Calculated properties

At the HSE level, the Ge-vacancy pair (Ge_{Al}–V_{Al}) in AlN (Q = +1, S = 3/2, point group ~Cs) shows a summed spin population Σρ(Al) of 0.02 electrons, a summed spin population Σρ(Ge) of 0.00 electrons and a summed spin population Σρ(N) of 2.98 electrons. According to PBEsol on HSE06 geometries, the Al-N pair (Al_{Hf}–N_{O}) in ordered Hf₀.₅Zr₀.₅O₂ [Pc, No. 7] (polar orthorhombic phase, Hf and Zr in alternate (001) planes, charge +3, spin 1/2, on the O site with 2 Hf and 1 Zr at a mean 2.11 Å, about C1 symmetry, nucleus: Zr with 7 O at 2.09 to 2.28 Å, 3.19 Å from the atom with the most spin) has a C_Q(⁹¹Zr) of -30.4 MHz and a Voronoi spin population of the atom of 0.008 electrons. At the LAK on r²SCAN geometries level, a Ga atom (bonded to 4 O; 3.73 Å from the defect) at an O vacancy (charge 0; the missing O was bonded to 2 Ga and 1 Zn; nearest metals Ga at 1.4 Å, Ga at 1.6 Å, Zn at 2.4 Å, Ga at 3.1 Å and Ga at 3.3 Å) in a-GaZnO (Ga:Zn = 2:1) (remark: such values missed their lab check; a learned potential made the glass) shows a ⁷¹Ga quadrupole coupling C_Q (eQV_zz/h) of 22.0 MHz. At the LAK on r²SCAN geometries level, an O atom (bonded to 3 In and 1 Ga; 3.08 Å from the defect) at an O vacancy holding two H (charge +2; as one H on metal and a hydroxyl; the missing O was bonded to 1 In and 2 Ga; nearest metals Ga at 1.9 Å, In at 2.1 Å, Ga at 2.5 Å, In at 3.1 Å and Ga at 3.5 Å) in amorphous InGaZnO_x (In/Ga/Zn molar ratio 2/3/1) (remark: such values missed their lab check; a learned potential made the glass; the sign means little, as η is near 1) shows a nuclear quadrupole coupling constant C_Q of ¹⁷O of -2.60 MHz. According to PBEsol on r²SCAN geometries, Rh diffusing by the vacancy mechanism in ZrN [Fm3̄m, No. 225] (occupying the N lattice site, associated with a missing N atom) (remark: the same calculation in r2SCAN missed its lab check) has an extrinsic diffusion activation energy (fixed vacancy concentration) of 3.28 eV. According to GGA-PBEsol, the band of the rock of CH3 bonded to C (mixed with the rock of CH2 bonded to C and N; the 2nd highest in wavenumber of 3 such; one mode per cell) at the reacting site after the step Ge-H* + Hf(NEtMe)4 → Ge-Hf(NEtMe)3* + HNEtMe on H-passivated Ge(100)-2×1 surface made up of H–Ge–Ge–H dimers (lateral cell size 1.3 nm²) (remark: the product may have lower forms) has a band position (harmonic approximation) of 762 cm^-1. At the r²SCAN with half a core hole level, an O atom (neighbours Ga at 1.85 Å (which has 4 O), In at 2.15 Å (6 O), In at 2.17 Å (5 O), In at 2.31 Å (6 O)) in amorphous In-Ga-Zn oxide (In:Ga:Zn = 10:1:1) (defect-free, quenched sample 5, 1 eV broadening, energy scale calibrated to ZnO's measured peak) (remark: such values missed their lab check; a learned potential made the glass) shows an oxygen K-edge XAS onset (0.25 Mb cross-section threshold) of 531.90 eV, a spectral centroid E_c of the oxygen K-edge absorption in the range 528 to 548 eV of 538.94 eV, a location of the 1st of 3 maxima in the O K-edge absorption cross-section of 534.4 eV, an O K-edge absorption peak energy (2nd of 3 peaks) of 538.2 eV and an energy of the 3rd of 3 peaks in the O K-edge XAS spectrum of 540.5 eV. According to a collision-limit estimate on ωB97M(2)//PBE0-D3(BJ) with Lindemann falloff, the gas-phase reaction CHCCHCCO → CHCCHC + CO (remark: not checked against measurements; a species has a lower, rearranged form; the products need a change of spin) has a log10 of the upper limit to the rate constant in s⁻¹ at 300 °C in 100 Pa of N₂ of -17.3. At the HSE06-D3(BJ)//r²SCAN+rVV10 level, the ligand transfer F* + AlCl2(CH3) → Cl* + AlFCl(CH3), which hands Cl to a top In atom (originally bonded to 6 F) on (011̄2) InF₃ (lateral cell area of 1.17 nm²) (remark: not checked against measurements; the path is probably at a poor site) shows a reaction energy from the separated reactants to the separated products of -0.61 eV, a reaction energy from the separated reactants to the adsorbed products, before desorption of -1.94 eV and a product desorption energy of 1.33 eV. At the optB88-vdW//rev-vdW-DF2 level, the Si₂Cl₆* → 2SiCl₃* step on Si-terminated NiSi₂(111) + 7.8 Cl/nm² (simulation cell of 1.15 nm² in the surface plane) (remark: the same calculation in rev-vdW-DF2 missed its lab check on clean surfaces' barriers; only an estimate, as no saddle converged; the clean surface's value is doubtful; it binds differently on the clean surface) shows a ΔΔE_TS (covered − clean, each vs. gas phase) of 2.07 eV. According to r²SCAN+rVV10, a single Mo atom adsorbed on a pseudomorphic Cu bilayer on Pt(111) (remark: this method missed its lab check on metal adatoms; the adatom is metastable, as it's lower once it enters or rearranges the surface; it's partly embedded in the top layer; the program warned about an electronic state; functionals disagree on its spin; the slab's magnetism may be an artefact; the added element's arrangement is assumed) has an adsorption energy referenced to the isolated gas-phase atom (negative if bound) of -2.923 eV. According to ωB97X-D3(BJ), the transition state of the gas-phase abstraction Al(N(CH3)2)3 + H → Al(CH3NCH2)(N(CH3)2)2 + H2 (doublet reaction channel) has a C-H distance (breaking bond) of 1.26 Å, a bond order (Mayer) of the C–H bond undergoing cleavage of 0.62, a r_H–H (bond being formed) of 1.07 Å and a Mayer bond order of the forming H-H bond of 0.34. At the ωB97M-V//ωB97X-D3(BJ) level, the gas-phase ligand-exchange reaction SiH(CH₂CH₃)(CH₃)₂ + Zn(C₂H₅)₂ → SiH(CH₂CH₃)₂(CH₃) + Zn(C₂H₅)(CH₃) (remark: not checked against measurements) shows a ΔH‡(298 K) relative to separated reactants on the singlet surface of 181.9 kJ mol⁻¹. According to harmonic transition-state theory on rev-vdW-DF2, the reaction Ni(tmeda)Cl2* → Ni(CH3N(CH3)CH2CHN(CH3)CH3)Cl2* + H* on Al-terminated NiAl(100) (tmeda: tetramethylethylenediamine) (remark: this method missed its lab check on barriers; the barrier may be far too high, as the path may not begin at the reactant's lowest pose; it probably has a faster way to split) has a log10 of the forward rate constant in s⁻¹ at 200 °C of 0.7, a log10 of the forward rate constant in s⁻¹ at 300 °C of 3.2, a log10 of the forward rate constant in s⁻¹ at 400 °C of 4.9, a log10 k_b (s⁻¹ per site, unit coverages) at 300 °C of -1.1 and a log10 of the reactive sticking coefficient at 300 °C of 0.0. According to binary-encounter-Bethe (BEB) theory on G0W0 levels//ωB97X-D3(BJ), gaseous PMe2(OtBu) (name: (tert-butoxy)dimethylphosphine) (remark: this method missed its lab check) has a maximum total ionisation cross section by electron impact of 23.7 Å². According to B2GP-PLYP-D3(BJ)//ωB97X-D3(BJ), the gas-phase dissociative electron attachment e⁻ + Ti(OMe)3(OSiMe3) → Ti(OMe)2(OSiMe3)⁻ + OCH3 (remark: not checked against measurements) has a thermochemical threshold at 0 K of 4.03 eV. According to r²SCAN ΔSCF on r²SCAN+rVV10 geometries, a C atom (bonded to 2 C and S, and to Co of the surface) of intact adsorbed PhSH on clean Co(0001) (surface coverage 1.19 nm⁻²) (remark: not checked against measurements; at best metastable, as a reacted form is lower) has a core-level C 1s binding-energy shift (relative to C bonded to 2 C and S in gaseous PhSH, after adding the adsorbate-free surface's work function) of -1.31 eV, an initial-state part of the C 1s shift (relative to C bonded to 2 C and S in gaseous PhSH, after adding the adsorbate-free surface's work function) of 1.68 eV and a final-state (screening) part of the C 1s shift (relative to C bonded to 2 C and S in gaseous PhSH, after adding the adsorbate-free surface's work function) of -2.99 eV. According to HSE, Mn in an interstitial position in cristobalite-like GeSe₂ [I4̄2d, No. 122] (using elemental reference phases for the atomic chemical potentials) (remark: a lower state may be missing; a hybrid suits this metal reservoir poorly; not checked against measurements) has an E_form (E_F at midgap) of -0.81 eV, a preferred defect charge q with the electron chemical potential at mid-gap of 2 e, a formation energy at the VBM for charge state +2 of -3.26 eV, a formation energy at the VBM for charge state 0 of -0.40 eV and a formation energy at the VBM for charge state -2 of 3.75 eV. According to r²SCAN+rVV10, a Zr atom (in a molecule with no bond to the surface; bonded to 4 N) of intact adsorbed Zr(NEtMe)4 on SiO₂(101) (α-cristobalite, OSiMe3: 2.4 nm⁻², OH: 2.4 nm⁻²) (surface coverage 0.61 nm⁻²) (remark: one of several forms of this termination) has a smallest bonded Zr–N distance of 2.05 Å, a largest bond length d(Zr–N) of 2.08 Å and a Δz above the uppermost heavy atom of the adsorbate-free surface of 2.0 Å. At the rev-vdW-DF2//r²SCAN+rVV10 level, the reaction Cl* + H* → HCl(g) (recombinative desorption) at two neighbouring top atoms (Ge-Cl and Sn-H) on Ge(111) surface with its remaining dangling bonds terminated by H (1.25 nm² slab cell) (remark: not checked against measurements; its electronic state is in doubt) shows a reaction energy ΔE before by-product desorption, products adsorbed of 1.31 eV and a desorption energy of the gaseous product of 0.22 eV. At the r²SCAN level, the Be-H pair (Be_{Si}–Hᵢ) in 4H-SiC [P6₃mc, No. 186] (minimum-energy configuration at every charge state) (remark: its two charges lie on unlike sites or axes; not checked against measurements) shows an acceptor level (0/−1) above E_v of 0.19 eV, a shift per unit pressure of the (0/-1) defect level measured from the valence band edge, E_T − E_V of 1 meV/GPa and a pressure coefficient of the (0/-1) transition level relative to the conduction band, as depth below the CBM of 2 meV/GPa. According to r²SCAN+rVV10, one NH3 molecule in As₂Se₃ glass (at the transition state in the bottleneck of one simulation cell, centered 1.48 Å from the nearest atom of the unperturbed glass, shortest contact H···Se 2.31 Å) (remark: a learned potential made the glass; one of the path's saddles is unconfirmed, so the barrier may be too low; a lower path may be missing) has a harmonic vibrational frequency of the guest's 7th highest mode with the glass atoms frozen of 330 cm^-1, a harmonic vibrational frequency of the guest's 8th highest mode with the glass atoms frozen of 280 cm^-1, a harmonic vibrational frequency of the guest's 9th highest mode with the glass atoms frozen of 270 cm^-1, a harmonic vibrational frequency of the guest's 10th highest mode with the glass atoms frozen of 210 cm^-1 and a harmonic vibrational frequency of the guest's 11th highest mode with the glass atoms frozen of 190 cm^-1. At the HSE level, O interstitial near the amorphous Al₂O₃/amorphous In₃GaZn₂O₈ interface (2.6 Å into the amorphous In3GaZn2O8 from interface 2, bonded to 1 O + 1 Zn at charge +1, bonded to 1 Ga + 1 In + 1 Zn at charge -2, Fermi level at the VBM of amorphous In3GaZn2O8, against O2 molecules) (remark: one site in one model; its depth differs with its charge; not checked against measurements) shows a defect formation energy in charge state -1 of 2.34 eV and a defect formation energy in charge state -2 of 3.57 eV. According to PBE0-D3(BJ) on a saddle from the learned potential OrbMol-v2, the gas-phase oxygen transfer Ru(CH3)Cp(CO) + N2O → RuO(CH3)Cp(CO) + N2 (remark: not checked against measurements; DFT didn't confirm this saddle; a far lower saddle may exist) has an electronic energy of the transition state for step 2 of 2 with respect to the separated reactants, triplet pathway of 61.1 kJ mol⁻¹. According to RPBE on rescaled r²SCAN geometries, the Al-B pair (Al on Ru's site and interstitial B) in Ru [P63/mmc] (96-site supercell) (remark: not checked against measurements; the interaction reaches far, so further shells and periodic images may matter; only an order of magnitude, with no vibrational entropy) has a base-10 logarithm of the mass-action constant for pair formation at 100 °C (dilute solution, concentrations per host atom) of 2.6 and a base-10 logarithm of the mass-action constant for pair formation at 400 °C (dilute solution, concentrations per host atom) of 2.0. At the HSE level, F on O's site in ZrSiO4 [I41/amd] (charge 0, spin 1/2, about Cs symmetry, nucleus: Zr with 7 O at 2.12 to 2.34 Å, with the most spin) (remark: this charge is never the stable one) shows a Voronoi spin population of the atom of 0.689 electrons, a s-orbital spin population in the atom's PAW sphere of 0.066 electrons, a spin-up minus spin-down p occupation in the atom's PAW sphere of -0.002 electrons, a d contribution to the site's PAW-sphere spin magnetisation of 0.540 electrons and a N_f↑ − N_f↓ in the atom's PAW sphere of 0.001 electrons. According to HSE06 (partly with r²SCAN force constants) + T-matrix and Boltzmann transport, Au substituting for Hf in monoclinic HfO₂ (charge state -3, off-site Au (interstitial–vacancy-like), free-carrier scattering neglected, defect concentration 1×10²⁰ cm⁻³) (remark: the same calculation in r2SCAN missed its lab check on dopants that give free carriers; the defect's scattering is probably a little low; the host's anharmonic force constants fit less well than usual) has a ⟨τ_ph-def⁻¹⟩ at 1.5 THz (IFC perturbation only) of 50 ns⁻¹, a ⟨τ_ph-def⁻¹⟩ at 2 THz (IFC perturbation only) of 170 ns⁻¹, a ⟨τ_ph-def⁻¹⟩ at 3 THz (IFC perturbation only) of 120 ns⁻¹, a ⟨τ_ph-def⁻¹⟩ at 4 THz (IFC perturbation only) of 110 ns⁻¹, a ⟨τ_ph-def⁻¹⟩ at 6 THz (IFC perturbation only) of 140 ns⁻¹ and a ⟨τ_ph-def⁻¹⟩ at 8 THz (IFC perturbation only) of 160 ns⁻¹. According to PBE0-D3(BJ)/SMD//B3LYP-D4, the aqueous cleavage of the Si-O bond of Si(NH2)2(OH)-OSiH3 (a cluster model of silicon oxynitride) by water (helped by NH3) (3 further explicit waters, etchant at 1 mol/L, associative path) (remark: this method missed its lab check) has a Gibbs free energy change from the separated reactants to the product complex at 25 °C of 22.3 kJ mol⁻¹. According to transition-state theory with Eckart tunneling on PBE0-D3(BJ)//ωB97X-D3(BJ), the protonolysis reaction BCl₂OCH₃(g) + CH₃OH(g) → BCl(OCH₃)₂(g) + HCl(g) (remark: the same calculation in ωB97M-V missed its lab check on rates) has a log10 of the high-pressure-limit rate constant (cm³ molecule⁻¹ s⁻¹) at 100 °C of -17.5, a log10 of the high-pressure-limit rate constant (cm³ molecule⁻¹ s⁻¹) at 200 °C of -17.0, a log10 of the high-pressure-limit rate constant (cm³ molecule⁻¹ s⁻¹) at 300 °C of -16.5 and a log10 of the high-pressure-limit rate constant (cm³ molecule⁻¹ s⁻¹) at 400 °C of -16.2. According to rev-vdW-DF2, the reaction Ti(CH3CH(CH3)O)* + H* → Ti* + CH3CH(CH3)OH* on Si/Ti-terminated Ti5Si3(0001) (remark: this method puts whole depositions too far uphill; the program warned about an electronic state) has a ΔE_rxn (species adsorbed separately) of 2.49 eV. According to LDA + Kubo-Greenwood on PBEsol geometries, O atoms dispersed at random in the lattice interstices of Co₂Si [Pnma, No. 62] (concentration of 12.0 per 100 lattice sites, magnetic moments initialized parallel, no lattice vibrations, isotropic average, spin-up and spin-down channels conducting in parallel) (remark: not checked against measurements; may be somewhat high, as the method gives the perfect crystal a resistivity too; spin mixing could raise it; the host has few or slow carriers, so it may be off severalfold; any ferromagnetism of this host is weak, and may not be real) has a ρ_0 of 175 μΩ cm and a ratio of residual resistivity ρ_0 to defect content of 15 μΩ cm per % of sites. According to RPBE, the O-vacancy pair (Oᵢ–V_{Al}) in Al₃Ti [I4/mmm, No. 139] (vacancy on the 4d Al site, in a hole beside the vacant site, D022 structure) (remark: not checked against measurements) has a formation energy above that of the most favorable O site, at the Al-rich extreme where the formation energy of a native defect falls to zero of 2.17 eV, a formation energy above that of the most favorable O site, at the Ti-rich extreme where the formation energy of a native defect falls to zero of 1.03 eV and an E_f − E_f,min for O sites at mid-range chemical potentials of 1.33 eV.